r2SCAN gives Cd2STe (No. 156) (biaxial ε_∥ = +3%, (0001) plane) a strain-induced change in total energy of 12.79 meV atom⁻¹ and an average in-plane stress (tensile positive) of 2.194 GPa.
EAM (force field) gives AlCu (No. 166) (biaxial ε_∥ = +0.5%, (10-10) plane) a strain-induced change in total energy of 0.547 meV atom⁻¹ and an average in-plane stress (tensile positive) of 1.302 GPa.
SevenNet-0+D3(BJ) (machine-learned potential) predicts that 2H-WSe2 ([1-100], [0001] shear strain component = +4.5%) has a strain-induced change in total energy of 1.096 meV atom⁻¹ and a shear stress τ of 0.345 GPa.
SCAN gives cubic SrTiO3 (+1.5% axial strain along [111] at fixed cross-section) (remark: doubtful: it includes the strain energy of another functional's geometry) a strain-induced change in total energy of -6.711 meV atom⁻¹.
PBEsol gives luzonite-type In3GaAs4 (No. 215) (biaxial ε_∥ = +1.5%, (001) plane) a strain-induced change in total energy of 2.482 meV atom⁻¹ and an average in-plane stress (tensile positive) of 1.116 GPa.
rigid-ion Morse (force field) gives ZrSi3O8 (No. 42) (-3% [001] uniaxial strain) a strain-induced change in total energy of 4.431 meV atom⁻¹ and a σ (uniaxial, tension positive) of -2.099 GPa.
PBEsol predicts that In6PAs5 (P3m1) (-1.2% biaxial strain in the (0001) plane) has a strain-induced change in total energy of 3.023 meV atom⁻¹ and an average in-plane stress (tensile positive) of -1.478 GPa.
MACE-MPA-0 (machine-learned potential) gives GeSi5N8 (No. 6) (+3% biaxial strain in (001), no Poisson relaxation) a strain-induced change in total energy of 30.25 meV atom⁻¹ and an average in-plane stress (tensile positive) of 13.64 GPa.